DFT results

Measurements on FeAs2 (Pnnm) find a density of 7.4 g/cm³ (loellingite). We ran r2SCAN meta-GGA on löllingite (FeAs₂) and found that its density is 7.48 g/cm³, its atomisation energy per atom is 3.61 eV/atom and its total DOS at the Fermi energy is 0.07 per eV per atom.
We ran r²SCAN+rVV10 on monoclinic ScBi₃As₄ [Pm] (remark: without spin-orbit coupling) and found that its calculated VBM–CBM gap is 0.1 eV.
When the (101̄4) surface of rhombohedral ordered Ta₀.₅Nb₀.₅C [R3̄m] is calculated with r2SCAN meta-GGA, the vacuum work function is 3.6 eV.
We ran r2SCAN meta-GGA on the (110) surface of tetragonal Mn₃Ir [I4/mmm] and found that its surface energy σ is 2.1 J/m^2.
When rhombohedral TiCu₄As₂P₂ [R3̄m] is calculated with r²SCAN+rVV10, the density is 6.26 g/cm³, the formation energy with respect to competing phases is 118 meV per atom, the atomisation energy per atom is 4.07 eV/atom and the total DOS at the Fermi energy is 0.53 per eV per atom.
We ran r²SCAN+rVV10 on monoclinic Cs₂ErGaBr₆ [P2₁/c] and found that its ΔEf is -1.8 eV/atom.
We ran DFT (PBEsol) on cubic LiRh₂O₄ [Fd3̄m] and found that its G is 20 GPa and its Young's modulus E is 57 GPa.
We ran r2SCAN meta-GGA on GaRuO4 [P2/c] and found that its density is 6.39 g/cm³, its formation energy with respect to competing phases is 20 meV per atom and its atomisation energy per atom is 4.87 eV/atom.